| Compound | System | Functional | Remark | Result |
|---|---|---|---|---|
| the reaction CH3F* → CH3* + F* on Rh(100) | - | optB88-vdW//rev-vdW-DF2 | not checked against measurements | reaction energy (each species adsorbed separately) -0.71 eV |
| hydroxylated monoclinic HfO2(-111), with 2.3 terminal OH, 2.3 bridging OH and 2.3 H2O per nm² | reaction O-H* + Si2Cl6 → O-Si(SiCl3)Cl2* + HCl (first ligand exchange; SiCl3 = trichlorosilyl), 1.31 nm² cell | HSE06-D3(BJ)//r2SCAN+rVV10 | not checked against measurements; other bonds change too | reaction energy (from the separated reactants to the separated products) -0.92 eV; reaction energy (from the separated reactants to the adsorbed products, before desorption) -1.49 eV; desorption energy of the gaseous product 0.57 eV |
| Al(CH3CH(CH2)CH3)2* + ZrI4* → Al(CH3CH(CH2)CH3)2I* + ZrI3* at the Al-terminated D0_23-type ZrAl3(110) surface | - | optB88-vdW//rev-vdW-DF2 | this method puts whole depositions too far uphill | reaction energy (each species adsorbed separately) 0.43 eV |
| Co(CH2CHCH2)(CO)3* → Co(CH2CHCH)(CO)3* + H* on Si-precovered Co/Si-terminated CoSi(100) (14.1 Si/nm²) | supercell area of 1.56 nm² | RPBE//rev-vdW-DF2 | this method puts whole depositions too far uphill; the surface itself rearranges; an adsorbed state may be short-lived | reaction energy (each species adsorbed separately) 0.04 eV |
| reaction Ti(N(CH3)2)2Cl2* → Ti(CH3NCH2)(N(CH3)2)Cl2* + H* on Si-terminated C49-TiSi2(021) (axes a < c < b) | - | optB88-vdW//rev-vdW-DF2 | this method puts whole depositions too far uphill | reaction energy (each species adsorbed separately) -0.19 eV |
| elementary step Rh(C2H4)2* → Rh(C2H4)* + C2H4* on RhAl(110) (Al/Rh termination) precovered with 4.0 Al(CH3) per nm² | supercell area of 1.01 nm² | optB88-vdW//rev-vdW-DF2 | this method puts whole depositions too far uphill; an adsorbed state may be short-lived; the layer rearranges into a lower form than its reference | reaction energy (each species adsorbed separately) -0.99 eV |
| non-crystalline Na2Si2O5 | reaction Na-O + H2 → Na-H + H-O of one molecule with one Na-O bond, at one 2.34 Å bond picked for a low transition state and for a low product, with the attacked Na bonded to 4 O, and the leaving O to 1 Si and 3 Na at angles of 101°, 104° and 135° to the bond | r2SCAN+rVV10 | this method missed its lab check on reaction energies; a learned potential made the glass; other bonds change too; the search is unsure in glasses with a metal; the attacked bond doesn't fully break | reaction energy (from the free gas and the empty glass, negative if favourable) 0.52 eV |
| HfHCl2(a) → HfCl2(a) + H(a) on HfN(100)-Hf/N | - | optB88-vdW//rev-vdW-DF2 | this method puts whole depositions too far uphill | reaction energy (each species adsorbed separately) 0.30 eV |